Computed values

1. splitting of chemisorbed SiClN(CH3)2 into adsorbed SiN(CH3)2 and a chlorine adatom on Si-terminated MoSi2(112) with the tetragonal structure: RPBE//rev-vdW-DF2 reaction barrier measured from the adsorbed reactant 0.42 eV